Simulation summary

interstitial O in amorphous InGaZnO4 (cooled at 3 K/ps) (at a site where it rests at charge 0 as a peroxide ion, with O bonded to Ga at 2.06 Å, In at 2.37 Å, In at 2.44 Å, and O bonded to Ga at 1.86 Å, In at 2.44 Å) was studied in HSE06 (relaxed in HSE06) (remark: a learned potential made the glass; not checked against measurements, and a related check on crystals missed; the RPA puts such levels lower in energy; one site in one model; includes a lasting rearrangement of the glass), where its transition level below conduction band (0/-2) equals 0.92 eV.